Formula & Space group & System & Theory & Remark & Surface energy σ [J/m^2] & experimental value \\
\hline
VS & Pnma & (100) surface, 11.7 Å film & PBEsol & doubtful: it includes the strain energy of another functional's geometry & 1.45 & - \\
KO4Cl & Pnma & (001) surface, 7.3 Å film & PBE & doubtful: it includes the strain energy of another functional's geometry & 0.13 & - \\
HfTiO$_4$ (hafnium titanate) & I$\bar{4}$m2 & (100) surface plane, film thickness 5.8 Å & LDA & - & 1.12 & - \\
SiS$_2$ (silicon disulfide) & Pa$\bar{3}$ & (001) surface plane, film thickness 11.4 Å & PW91 & doubtful: it includes the strain energy of another functional's geometry & -1.45 & - \\
NaCl-type cadmium selenide(001) slab & - & film thickness 8.5 Å & PET-OMat-S (machine-learned potential) & - & 0.24 & - \\
ZrTiSi2 & P21/m & (010) surface, 7.4 Å film & rVV10 & doubtful: it includes the strain energy of another functional's geometry & 1.93 & - \\
Ni-Cu-Sn compound Ni$_2$CuSn & Ama2 & (010) surface plane, film thickness 9.2 Å & r²SCAN+rVV10 & doubtful: it includes the strain energy of another functional's geometry & 1.58 & - \\
Pd-Ni compound PdNi$_4$ & R$\bar{3}$m & (10$\bar{1}$1) surface plane, film thickness 8.9 Å & MEAM (force field) & - & 1.73 & - \\
Pd (palladium) & Fm$\bar{3}$m & (110) surface plane, film thickness 12.5 Å & EAM (force field) & - & 1.48 & Pd (fcc, Fm-3m): mean surface energy 2.1 J/m² \\
Cd$_2$NF(11$\bar{2}$0) slab & R$\bar{3}$m & film thickness 3.5 Å & RPBE & doubtful: it includes the strain energy of another functional's geometry & 0.80 & - \\
pyrite-type magnesium ditelluride(111) slab & - & film thickness 8.2 Å & PBE & - & 0.52 & - \\
CaF2-type cobalt disilicide(111) slab & - & film thickness 12.3 Å & PBEsol & - & 1.74 & - \\
Co-Pd compound CoPd & R$\bar{3}$m & (11$\bar{2}$0) surface plane, film thickness 9.2 Å & PBEsol & - & 2.08 & - \\
Hf$_4$CN$_3$(11$\bar{2}$0) slab & R$\bar{3}$m & film thickness 4.8 Å & r2SCAN & doubtful: it includes the strain energy of another functional's geometry & 3.37 & - \\
FeB-type titanium monosilicide(001) slab & - & film thickness 10.0 Å & PBEsol & doubtful: it includes the strain energy of another functional's geometry & 2.68 & - \\
Cs$_2$CuNbSe$_4$ (cesium copper niobium selenide) & Fddd & (100) surface plane, film thickness 5.7 Å & PBEsol & - & 0.81 & - \\
Al$_4$PAs$_2$Sb(010) slab & Cm & film thickness 8.1 Å & SevenNet-0 (machine-learned potential) & - & 0.55 & - \\
Pt-Cd-Pb compound PtCdPb & F$\bar{4}$3m & (110) surface plane, film thickness 11.5 Å & PBEsol & - & 0.83 & - \\
hcp Re & P63/mmc & (11-20) surface, 11.0 Å film & SevenNet-l3i5 (machine-learned potential) & - & 2.79 & - \\
α-copper indium diselenide(110) slab & - & film thickness 4.2 Å & MACE-MPA-0 (machine-learned potential) & - & 0.32 & - \\
Sr$_2$HfZrO$_6$ (strontium hafnium zirconium oxide) & P2$_1$/c & (001) surface plane, film thickness 11.7 Å & MACE-MPA-0 (machine-learned potential) & - & 1.16 & - \\
hcp Ni & P63/mmc & (10-10) surface, 16.9 Å film & PET-OMat-S (machine-learned potential) & - & 2.06 & Ni (Fm-3m): mean surface energy 1.82 J/m² \\
W-Al compound WAl$_{12}$ & Im$\bar{3}$ & (001) surface plane, film thickness 11.3 Å & PBE & doubtful: it includes the strain energy of another functional's geometry & 1.20 & - \\
AuAgAl & R3m & (11-20) surface, 7.4 Å film & PBEsol & - & 1.11 & - \\
Al$_2$PAs(11$\bar{2}$0) slab & P3m1 & film thickness 7.9 Å & PBE & - & 0.69 & - \\
Ni2Cu5 & C2/m & (100) surface, 8.2 Å film & EAM (force field) & - & 2.44 & - \\
rock-salt MgSe & Fm-3m & (110) surface, 7.8 Å film & PBEsol+D3 & - & 1.01 & - \\
clausthalite (lead(II) selenide) & - & (001) surface plane, film thickness 6.1 Å & PET-OMat-S (machine-learned potential) & - & 0.10 & - \\
Hf$_2$W$_2$N$_5$ (hafnium tungsten nitride) & C2/m & (010) surface plane, film thickness 8.5 Å & rev-vdW-DF2 & doubtful: it includes the strain energy of another functional's geometry & 1.68 & - \\
ScGe & Cmcm & (001) surface, 11.2 Å film & PET-OMat-S (machine-learned potential) & - & 1.16 & - \\
CoPt & Pmma & (001) surface, 9.1 Å film & PBEsol & - & 2.12 & - \\
GdLaO$_3$ (gadolinium lanthanum oxide) & P3m1 & (11$\bar{2}$0) surface plane, film thickness 5.7 Å & PBEsol & - & 1.23 & - \\